Formula & Case & Theory & Remark & Result \\
\hline
OSG (SiCOH) with two methyl groups per three Si atoms (modeled as Si$_{27}$C$_{18}$O$_{45}$H$_{54}$) & reaction Si-CH3 + H2 → Si-H + CH4 of one molecule with one Si-CH3 bond, attack at the Si of one SiO3C1 unit, 1.83 Å bond taken as typical, leaving C attached to 3 H and 1 Si at 109°, 110° and 113° to this bond & transition-state theory on r2SCAN+rVV10 & not checked against measurements; the glass is a bond-switching model; other bonds change too; no tunnelling or back reaction & log10 of the prefactor in s⁻¹ (including the zero-point term, 25 °C) 8.3; log10 of the rate constant in s⁻¹ (once the molecule is beside the bond, 400 °C) -14.7; log10 of the rate per bond in s⁻¹ (in equilibrium with the gas at 1 bar, 400 °C) -16.9; log10 of the prefactor in s⁻¹ (including the zero-point term, 400 °C) 8.4; log10 of the rate constant in s⁻¹ (once the molecule is beside the bond, 900 °C) -5.0; log10 of the rate per bond in s⁻¹ (in equilibrium with the gas at 1 bar, 900 °C) -7.1 \\
amorphous-phase Hf$_{2}$Si$_{2}$O$_{5}$N$_{2}$ & reaction Hf-O + H2O → Hf-OH + H-O of one molecule with one Hf-O bond, at one 1.89 Å bond picked as typical, with the attacked Hf bonded to 3 O and 2 N, and the leaving O to 1 Si and 1 Hf at an angle of 157° to the bond & transition-state theory on r2SCAN+rVV10 & not checked against measurements; a learned potential made the glass; the attacked bond doesn't fully break; no tunnelling or back reaction & log10 of the prefactor in s⁻¹ (including the zero-point term, 25 °C) 12.8; log10 of the prefactor in s⁻¹ (including the zero-point term, 400 °C) 12.5; log10 of the prefactor in s⁻¹ (including the zero-point term, 900 °C) 12.4 \\
amorphous-phase Si$_{4}$O$_{5}$N$_{2}$ & reaction Si-N + H2O → Si-OH + H-N of one molecule with one Si-N bond, one site chosen for a low TS energy: bond length 1.75 Å, Si under attack bound to 2 O and 2 N, departing N bound to 3 Si at 115° and 129° from the bond & transition-state theory on r2SCAN+rVV10 & not checked against measurements; a learned potential made the glass; the attacked bond doesn't fully break; no tunnelling or back reaction & log10 of the prefactor in s⁻¹ (including the zero-point term, 900 °C) 13.0 \\
amorphous-phase Zn$_{2}$SiO$_{4}$ & reaction Zn-O + H2O → Zn-OH + H-O of one molecule with one Zn-O bond, at one typical 2.07 Å bond of the attacked ZnO5 unit, leaving-group O attached to 1 Si and 3 Zn, its other bonds at 96°, 117° and 121° to this one & transition-state theory on r2SCAN+rVV10 & not checked against measurements; a learned potential made the glass; other bonds change too; rough, as the saddle's unstable mode wasn't resolved; a higher saddle may lie on the way; no tunnelling or back reaction & log10 of the prefactor in s⁻¹ (including the zero-point term, 25 °C) 14.0; log10 of the prefactor in s⁻¹ (including the zero-point term, 400 °C) 13.5; log10 of the prefactor in s⁻¹ (including the zero-point term, 900 °C) 13.3 \\
SiOₓ glass (x = 1.75, simulated as Si$_{40}$O$_{70}$) & reaction Si-Si + HF → Si-F + H-Si of one molecule with one Si-Si bond, one bond selected for low TS energy, r = 2.37 Å, CN(attacked Si) = 3 O + 1 Si, CN(leaving Si) = 3 O + 1 Si, angles to the bond at the leaving atom 107°, 110° and 112° & transition-state theory on r2SCAN+rVV10 & not checked against measurements; the glass is a bond-switching model; other bonds change too; the highest of 2 saddles; a higher saddle may lie on the way; no tunnelling or back reaction & log10 of the prefactor in s⁻¹ (including the zero-point term, 900 °C) 12.9 \\
organosilicate glass (SiCOH) with one methyl group to each Si (modelled as Si22C22O33H66) & reaction Si-O + HF → Si-F + H-O of one molecule with one Si-O bond, at one 1.63 Å bond picked as typical, with the attacked Si bonded to 3 O and 1 C, and the leaving O to 2 Si at an angle of 148° to the bond & transition-state theory on r2SCAN+rVV10 & not checked against measurements; the glass is a bond-switching model; a higher saddle may lie on the way; no tunnelling or back reaction & log10 of the prefactor in s⁻¹ (including the zero-point term, 900 °C) 12.3 \\
compacted amorphous SiO$_{2}$ & reaction Si-O + H2O → Si-OH + H-O of one molecule with one Si-O bond, one site chosen for a low-lying TS, d(Si–O) = 1.62 Å, ∠Si–O–Si = 138°, 4 O on the attacked Si, 2 Si on the leaving O & transition-state theory on r2SCAN+rVV10 & not checked against measurements; the glass is a bond-switching model; no tunnelling or back reaction & log10 of the prefactor in s⁻¹ (including the zero-point term, 900 °C) 13.7 \\
organosilicate glass (SiCOH) with one methyl group to three Si (modelled as Si30C10O55H30) & reaction Si-O + H2O → Si-OH + H-O of one molecule with one Si-O bond, at one 1.6 Å bond picked as typical, with the attacked Si bonded to 4 O, and the leaving O to 2 Si at an angle of 164° to the bond & transition-state theory on r2SCAN+rVV10 & not checked against measurements; the glass is a bond-switching model; a higher saddle may lie on the way; no tunnelling or back reaction & log10 of the prefactor in s⁻¹ (including the zero-point term, 25 °C) 12.3; log10 of the rate constant in s⁻¹ (once the molecule is beside the bond, 400 °C) -2.7; log10 of the rate per bond in s⁻¹ (in equilibrium with the gas at 1 bar, 400 °C) -7.2; log10 of the prefactor in s⁻¹ (including the zero-point term, 400 °C) 11.8; log10 of the rate constant in s⁻¹ (once the molecule is beside the bond, 900 °C) 3.3; log10 of the rate per bond in s⁻¹ (in equilibrium with the gas at 1 bar, 900 °C) -2.1 \\